First-principles data

r2SCAN run on Th₄AlGe (I422) finished: modulus of elasticity in shear = 34 GPa, elastic modulus (E) = 89 GPa
PBEsol run on SrRu₂As₂ (I4/mmm) finished: modulus of elasticity in shear = 48 GPa, elastic modulus (E) = 120 GPa
r2SCAN run on Zr₂TiO₆ (P4₂/mnm) finished: modulus of elasticity in shear = 104 GPa, elastic modulus (E) = 270 GPa
r2SCAN run on Mo₂TcSe₃ (P2₁/m) finished: modulus of elasticity in shear = 13 GPa, elastic modulus (E) = 34 GPa
PBEsol run on Nd₃B₂N₄ (Immm) finished: modulus of elasticity in shear = 96 GPa, elastic modulus (E) = 240 GPa
r2SCAN run on BaLu₂O₄ (Pnma) finished: modulus of elasticity in shear = 71 GPa, elastic modulus (E) = 181 GPa
r2SCAN run on MnCo4Ge6 (I-42m) finished: modulus of elasticity in shear = 72 GPa, elastic modulus (E) = 186 GPa
r2SCAN+rVV10 run on Rb2Sn(OH)6 (R-3) finished: modulus of elasticity in shear = 15 GPa, elastic modulus (E) = 41 GPa